DFT results

formula	system	method	remark	¹⁷O quadrupole coupling C_Q (eQV_zz/h) [MHz]
am-InGaZnO4	O atom (bonded to 1 In and 2 Ga; 3.05 Å from the defect) at an O vacancy (charge +2; the missing O was bonded to 1 In, 1 Ga and 2 Zn; nearest metals Ga at 2.0 Å, Zn at 2.1 Å, Zn at 2.2 Å, In at 2.4 Å and Ga at 3.5 Å)	HSE06 on r2SCAN geometries	such values missed their lab check; a learned potential made the glass	4.99